We ran DFT-PBEsol on CuPt-type In₀.₅Ga₀.₅As (remark: doubtful: it includes the strain energy of another functional's geometry) and found that its energy relative to the Cm structure is 14.55 meV/atom.
We ran PET-OMat-S (machine-learned potential) on hcp cobalt (P6₃/mmc) (at 15 GPa) (remark: without LO-TO splitting) and found that its highest zone-center phonon frequency is 370 cm⁻¹.
When Hf2TiRuN4 (Pmmm) (at 6 GPa) is calculated with DFT-PBE, the density of states within about 0.2 eV of the Fermi level is 0.468 states/eV per atom.
We ran GLLB-SC on AlBN₂ (P3m1) (-1% biaxial strain in the (0001) plane) and found that its hole mass (harmonic mean over directions) is 0.851 m_e.
We ran DFT-PBE on SnSi₃CGe₃ (Cm) (-0.75% biaxial strain in the (001) plane) and found that its lattice constant a is 7.690 Å, its lattice constant b is 7.623 Å, its lattice constant c is 6.559 Å, its density is 4.553 g/cm³, its mean distance to the nearest neighbour is 2.154 Å and its shortest distance from Ge to its first shell of neighbours is 2.383 Å.
When ThPt3 (Pm-3m) is calculated with SevenNet-0 (machine-learned potential), the bulk modulus is 176 GPa.
When AgAsS2 (R-3) (-1% biaxial strain in the (0001) plane) is calculated with DFT-PBEsol, the strain normal to the (0001) plane is 2.036 %.
When KLaTi2O6 (Pmm2) is calculated with DFT-PBE, the formation energy is -3.07 eV per atom.
When MoP (molybdenum phosphide) (P6̄m2) (-1% biaxial strain in the (10-10) plane) is calculated with DFT-PBE, the density of states within about 0.2 eV of the Fermi level is 0.408 states/eV per atom, the mean Fermi velocity is 5.986 10⁵ m/s, the energy relative to the unstrained cell is 4.403 meV/atom and the mean in-plane stress, positive in tension is -4.700 GPa.
When ordered Si₀.₅Ge₀.₅ (Pmm2) (+2.4% biaxial strain in the (001) plane, other dimensions held) is calculated with DFT-PBE, the energy relative to the unstrained cell is 12.70 meV/atom and the mean in-plane stress, positive in tension is 3.777 GPa.
When Pb₃Cd₂Se₅ (C2/m) (+2% biaxial strain in the (001) plane) is calculated with MACE-MPA-0 (machine-learned potential), the energy relative to the unstrained cell is 5.676 meV/atom and the mean in-plane stress, positive in tension is 1.609 GPa.
When Hg₄SSeTe₂ (P3m1) is calculated with DFT-PBE, the formation energy is -0.15 eV per atom.
We ran DFT-PBEsol on rhombohedral cadmium metastannate and found that its energy relative to the R3m structure is -229.8 meV/atom.
When TlInClBr (P4mm) is calculated with MACE-MPA-0 (machine-learned potential) (remark: without LO-TO splitting), the highest zone-center phonon frequency is 123 cm⁻¹.
We ran MACE-MPA-0 (machine-learned potential) on Li₈SrMgB₄O₁₂ (P2/m) (remark: without LO-TO splitting) and found that its highest zone-center phonon frequency is 1335 cm⁻¹.
When Fe₂Co₃Ni₃ (P4̄m2) (+2.25% biaxial strain in the (001) plane) is calculated with MEAM (force field), the volume is 11.5 Å³ per atom.